At the r2SCAN-D4//ωB97X-D3(BJ) level, the gas-phase ligand-exchange reaction MoOF4 + Al(CH3)3 → MoO(CH3)F3 + Al(CH3)2F (remark: not checked against measurements) shows a ΔH_r(T = 298 K) of -69.9 kJ mol⁻¹. At the CCSD(T)//PBE0-D3(BJ) level, the gas-phase reaction AlH(CH3)Cl → AlCl + CH4 (remark: not checked against measurements) shows a ΔH_r(T = 298 K) of 57.5 kJ mol⁻¹. According to ωB97M(2)//PBE0-D3(BJ), the gas-phase reaction HMe-amd → CH3NC(CH3)NCH2 + H2 (HMe-amd: N,N'-dimethylacetamidine) (remark: not checked against measurements) has a ΔH_r(T = 298 K) of 137.1 kJ mol⁻¹. At the r2SCAN-D4//PBE0-D3(BJ) level, the gas-phase reaction NbBr5 + H2O → NbBr4(OH) + HBr (remark: not checked against measurements) shows a 298 K reaction enthalpy of 2.6 kJ mol⁻¹. At the r2SCAN-D4//ωB97X-D3(BJ) level, the gas-phase insertion pathway from MoO2F2 + SiF2 to MoO2(SiF3)F (remark: the same calculation in ωB97M-V missed its lab check on transition metals' reaction enthalpies; a species has a lower, rearranged form) shows a ΔH_r(T = 298 K) of -160.5 kJ mol⁻¹. According to ωB97M-V//PBE0-D3(BJ), the gas-phase reaction MoCl4(NCMe)2 + NH3 → MoCl3(NH2)(NCMe)2 + HCl (NCMe: acetonitrile) (remark: not checked against measurements) has a 298 K reaction enthalpy of 34.3 kJ mol⁻¹, a ΔG (298 K, 1 bar) of 30 kJ mol⁻¹, a ΔG (500 K, 1 bar) of 27 kJ mol⁻¹ and a ΔG (700 K, 1 bar) of 23 kJ mol⁻¹. At the ωB97M(2)//PBE0-D3(BJ) level, the gas-phase reaction IrH(CO)4 → Ir(CO)4 + H (remark: not checked against measurements) shows a ΔH_r(T = 298 K) of 317.6 kJ mol⁻¹. According to r2SCAN-D4//ωB97X-D3(BJ), the vapor-phase conversion of IrCl(CO)2 into IrHCl2(CO)2 via HCl oxidative addition (remark: the same calculation in ωB97M-V missed its lab check on transition metals' reaction enthalpies) has a ΔH_r(T = 298 K) of -99.9 kJ mol⁻¹.